Simulation summary

amorphous In-Ga mixed oxide with a molar In-to-Ga ratio of 3:1, O atom (of a hydroxyl; neighbours In at 2.14 Å (which has 5 O), In at 2.21 Å (5 O), In at 2.54 Å (6 O); H at 1.002 Å; 1.0 Å from the defect) at interstitial H (charge -1; as a hydroxyl; nearest metals In at 2.4 Å, In at 2.5 Å, In at 2.6 Å, Ga at 2.9 Å and In at 2.9 Å) / r2SCAN (remark: such values missed their lab check; a learned potential made the glass; it may ionize in a larger cell; metals trap two of the electrons, and in HSE06 such forms are almost never as stable as charge +1) / C_Q(¹⁷O): 4.66 MHz / quadrupole asymmetry parameter η: 0.60
amorphous Ga-Zn mixed oxide with a molar Ga-to-Zn ratio of 1:2, O atom (bonded to 2 Ga and 2 Zn; to 1 Ga and 2 Zn without the defect; 3.59 Å from the defect) at an O vacancy (charge +2; the missing O was bonded to 4 Zn; nearest metals Zn at 2.1 Å, Zn at 2.4 Å, Zn at 2.5 Å, Zn at 2.9 Å and Ga at 3.0 Å) / HSE06 on r2SCAN geometries (remark: such values missed their lab check; a learned potential made the glass; includes a lasting rearrangement of the glass) / C_Q(¹⁷O): 2.92 MHz
low-density a-InGaZnO4 model with ρ = 5.24 g·cm⁻³, O atom (bonded to 2 In, 1 Ga and 1 Zn at 1.89 to 2.50 Å), pristine structure from quench run 8 / r2SCAN (remark: such values missed their lab check; a learned potential made the glass) / C_Q(¹⁷O): 2.67 MHz / quadrupole asymmetry parameter η: 0.85
amorphous 2:1:1 indium-gallium-zinc oxide, O atom (bonded to 3 In; 3.07 Å from the defect) at an O vacancy holding two H (charge 0; as two H on metals; the missing O was bonded to 4 In; nearest metals In at 1.9 Å, In at 2.4 Å, In at 2.6 Å, In at 3.5 Å and In at 3.6 Å) / LAK on r2SCAN geometries (remark: such values missed their lab check; a learned potential made the glass; includes a lasting rearrangement of the glass) / C_Q(¹⁷O): 3.99 MHz
amorphous 1:3:6 indium-gallium-zinc oxide, O atom (neighbours Ga at 1.85 Å (which has 4 O), Ga at 1.85 Å (4 O), Zn at 2.02 Å (3 O); 3.46 Å from the defect) at an O vacancy (charge 0; the missing O was bonded to 1 Ga and 2 Zn; nearest metals Ga at 1.5 Å, Zn at 1.6 Å, Zn at 2.6 Å, Ga at 2.9 Å and Zn at 3.7 Å) / r2SCAN (remark: such values missed their lab check; a learned potential made the glass; includes a lasting rearrangement of the glass) / C_Q(¹⁷O): 4.38 MHz / quadrupole asymmetry parameter η: 0.74
amorphous 5:1:3 indium-gallium-zinc oxide, O atom (bonded to 2 In, 1 Ga and 1 Zn at 1.86 to 2.26 Å), pristine structure from quench run 1 / r2SCAN (remark: such values missed their lab check; a learned potential made the glass) / C_Q(¹⁷O): 2.77 MHz / quadrupole asymmetry parameter η: 0.28
amorphous 2:1:2 indium-gallium-zinc oxide, O atom (bonded to 3 In and 1 Ga; to 2 In and 1 Ga without the defect; 3.73 Å from the defect) at interstitial H (charge -1; as H on metal; nearest metals Zn at 1.6 Å, Ga at 1.8 Å, In at 3.0 Å, Zn at 3.5 Å and In at 3.5 Å) / r2SCAN (remark: such values missed their lab check; a learned potential made the glass; usually not the lowest form at this charge; includes a lasting rearrangement of the glass) / C_Q(¹⁷O): 4.15 MHz / quadrupole asymmetry parameter η: 0.61
amorphous In-Ga mixed oxide with a molar In-to-Ga ratio of 1:1, O atom (bonded to 2 In and 1 Ga; 3.09 Å from the defect) at an O vacancy (charge +2; the missing O was bonded to 2 In and 1 Ga; nearest metals In at 2.2 Å, In at 2.4 Å, Ga at 2.8 Å, Ga at 3.1 Å and Ga at 3.4 Å) / r2SCAN (remark: such values missed their lab check; a learned potential made the glass; includes a lasting rearrangement of the glass) / C_Q(¹⁷O): 5.39 MHz / quadrupole asymmetry parameter η: 0.46
amorphous In-Ga mixed oxide with a molar In-to-Ga ratio of 2:1, O atom (bonded to 1 In and 2 Ga; 1.53 Å from the defect) at an O vacancy holding one H (charge +1; as H on metal; the missing O was bonded to 1 In and 2 Ga; nearest metals Ga at 2.1 Å, Ga at 2.5 Å, In at 3.1 Å, Ga at 3.2 Å and Ga at 3.6 Å) / LAK on r2SCAN geometries (remark: such values missed their lab check; a learned potential made the glass; the sign means little, as η is near 1) / C_Q(¹⁷O): -4.75 MHz
amorphous 1:2:1 indium-gallium-zinc oxide, O atom (bonded to 1 In and 2 Ga at 1.85 to 2.14 Å), pristine structure from quench run 2 / r2SCAN (remark: such values missed their lab check; a learned potential made the glass) / C_Q(¹⁷O): 5.37 MHz / quadrupole asymmetry parameter η: 0.23
amorphous 10:1:1 indium-gallium-zinc oxide, O atom (bonded to 3 In; 3.00 Å from the defect) at an O vacancy (charge 0; the missing O was bonded to 3 In; nearest metals In at 1.8 Å, In at 2.3 Å, In at 2.3 Å, In at 3.1 Å and In at 3.6 Å) / HSE06 on r2SCAN geometries (remark: such values missed their lab check; a learned potential made the glass; it may ionize in a larger cell) / C_Q(¹⁷O): 4.68 MHz
amorphous 1:3:2 indium-gallium-zinc oxide, O atom (bonded to 1 In, 1 Ga and 1 Zn at 1.83 to 2.15 Å), pristine structure from quench run 5 / LAK on r2SCAN geometries (remark: such values missed their lab check; a learned potential made the glass) / C_Q(¹⁷O): 4.90 MHz
amorphous In-Zn mixed oxide with a molar In-to-Zn ratio of 1:5, O atom (bonded to 1 In and 3 Zn; 3.93 Å from the defect) at an O vacancy (charge +2; the missing O was bonded to 4 Zn; nearest metals Zn at 2.1 Å, Zn at 2.5 Å, Zn at 2.6 Å, Zn at 2.7 Å and Zn at 3.7 Å) / r2SCAN (remark: such values missed their lab check; a learned potential made the glass; includes a lasting rearrangement of the glass) / C_Q(¹⁷O): 5.63 MHz / quadrupole asymmetry parameter η: 0.28
amorphous Ga-Zn mixed oxide with a molar Ga-to-Zn ratio of 2:1, O atom (bonded to 1 Ga and 2 Zn; 3.65 Å from the defect) at interstitial H (charge -1; as a hydroxyl; nearest metals Ga at 2.4 Å, Ga at 2.4 Å, Ga at 2.5 Å, Ga at 2.5 Å and Ga at 2.6 Å) / HSE06 on r2SCAN geometries (remark: such values missed their lab check; a learned potential made the glass; metals trap two of the electrons, and in HSE06 such forms are almost never as stable as charge +1) / C_Q(¹⁷O): 5.55 MHz
amorphous In-Ga-Zn oxide (In:Ga:Zn = 4:2:3), O atom (bonded to 1 In and 2 Ga; 3.80 Å from the defect) at an O vacancy holding two H (charge +2; as one H on metal and a hydroxyl; the missing O was bonded to 2 In and 2 Ga; nearest metals Ga at 1.8 Å, Ga at 2.2 Å, In at 2.4 Å, In at 2.5 Å and Zn at 3.5 Å) / HSE06 on r2SCAN geometries (remark: such values missed their lab check; a learned potential made the glass) / C_Q(¹⁷O): -3.20 MHz
amorphous 3:1:1 indium-gallium-zinc oxide, O atom (bonded to 3 In; 3.14 Å from the defect) at interstitial H (charge +1; as a hydroxyl; nearest metals Zn at 2.4 Å, In at 2.6 Å, Ga at 2.7 Å, In at 3.1 Å and In at 3.1 Å) / r2SCAN (remark: such values missed their lab check; a learned potential made the glass) / C_Q(¹⁷O): 3.92 MHz / quadrupole asymmetry parameter η: 0.43
amorphous In-Zn oxide (In:Zn = 1:3), O atom (bonded to 1 In and 3 Zn; to 3 Zn without the defect; 3.71 Å from the defect) at interstitial H (charge -1; as a hydroxyl; nearest metals Zn at 2.4 Å, In at 2.5 Å, Zn at 2.6 Å, In at 2.6 Å and Zn at 2.8 Å) / LAK on r2SCAN geometries (remark: such values missed their lab check; a learned potential made the glass; metals trap two of the electrons, and in HSE06 such forms are almost never as stable as charge +1; includes a lasting rearrangement of the glass) / C_Q(¹⁷O): 1.29 MHz
amorphous Ga2O3 (a-Ga2O3), O atom (bonded to 3 Ga; 3.06 Å from the defect) at interstitial H (charge -1; as a hydroxyl; nearest metals Ga at 2.4 Å, Ga at 2.6 Å, Ga at 2.7 Å, Ga at 2.8 Å and Ga at 2.9 Å) / LAK on r2SCAN geometries (remark: such values missed their lab check; a learned potential made the glass; metals trap two of the electrons, and in HSE06 such forms are almost never as stable as charge +1; includes a lasting rearrangement of the glass) / C_Q(¹⁷O): 5.80 MHz
amorphous In-Ga-Zn oxide (In:Ga:Zn = 1:4:1), O atom (bonded to 1 In and 2 Ga; 3.38 Å from the defect) at interstitial H (charge -1; as H on metal; nearest metals Ga at 1.6 Å, Ga at 2.2 Å, Ga at 3.2 Å, Ga at 3.3 Å and In at 3.4 Å) / HSE06 on r2SCAN geometries (remark: such values missed their lab check; a learned potential made the glass; usually not the lowest form at this charge; includes a lasting rearrangement of the glass) / C_Q(¹⁷O): 5.70 MHz
amorphous 1:1:2 indium-gallium-zinc oxide, O atom (bonded to 1 In, 1 Ga and 2 Zn; 3.99 Å from the defect) at an O vacancy holding one H (charge +1; as H on metal; the missing O was bonded to 1 Ga and 2 Zn; nearest metals Zn at 1.7 Å, Zn at 1.8 Å, Ga at 2.6 Å, Zn at 3.1 Å and Ga at 3.2 Å) / r2SCAN (remark: such values missed their lab check; a learned potential made the glass) / C_Q(¹⁷O): 2.65 MHz / quadrupole asymmetry parameter η: 0.75
amorphous In-Zn mixed oxide with a molar In-to-Zn ratio of 2:1, O atom (bonded to 3 In and 1 Zn at 2.03 to 2.16 Å), pristine structure from quench run 1 / r2SCAN with semicore states (remark: such values missed their lab check; a learned potential made the glass; the sign means little, as η is near 1) / C_Q(¹⁷O): 2.99 MHz
amorphous 4:1:1 indium-gallium-zinc oxide, O atom (bonded to 2 In and 1 Zn at 1.96 to 2.07 Å), pristine structure from quench run 2 / LAK on r2SCAN geometries (remark: such values missed their lab check; a learned potential made the glass) / C_Q(¹⁷O): 5.02 MHz
amorphous In-Ga mixed oxide with a molar In-to-Ga ratio of 1:2, O atom (bonded to 1 In and 2 Ga; 3.99 Å from the defect) at interstitial H (charge -1; as H on metal; nearest metals Ga at 1.5 Å, Ga at 2.1 Å, In at 2.8 Å, Ga at 2.8 Å and In at 2.9 Å) / LAK on r2SCAN geometries (remark: such values missed their lab check; a learned potential made the glass; usually not the lowest form at this charge) / C_Q(¹⁷O): -3.29 MHz
amorphous 2:2:1 indium-gallium-zinc oxide, O atom (bonded to 1 In and 2 Ga; 3.58 Å from the defect) at interstitial H (charge -1; as a hydroxyl; nearest metals Zn at 2.5 Å, Ga at 2.5 Å, In at 2.7 Å, Ga at 2.8 Å and Ga at 2.8 Å) / LAK on r2SCAN geometries (remark: such values missed their lab check; a learned potential made the glass; metals trap two of the electrons, and in HSE06 such forms are almost never as stable as charge +1) / C_Q(¹⁷O): 4.39 MHz